BAsF6 (P6_3/mmc) by r2SCAN+rVV10 -> volume 15.1 Å³ per atom